Calculated properties

According to DFT-PBEsol, Ca2MgInO (P4/mmm) has a ΔEf of -1.34 eV/atom.